Calculated properties

C(0001) (P6$_{3}$/mmc)/RbH(100) (Fm-3m) was studied in r2SCAN+rVV10 with HSE06 band edges (remark: this method failed a lab check: a barrier's change between two metals on one substrate), where its electron barrier height equals 3.38 eV and its hole barrier height equals 0.517 eV.

Within r2SCAN+rVV10 with HSE06 band edges, the NbN(100)–1L-MoS$_{2}$ interface (remark: this method failed a lab check: a barrier's change between two contacts, against spectra) is found to have an electron barrier height of 0.268 eV and a hole barrier height of 1.81 eV.